- Ni8Pt (I4/mmm): r2SCAN largest local moment 0.86 μ_B, magnetic polarization J 0.76 T, abs(P(EF)) 76 %, energy by which FM order is favored over the best competing order 34 meV per magnetic atom
- LiFeAlH6(11-20) (P312), NM calculation: r2SCAN ionisation energy 5.38 eV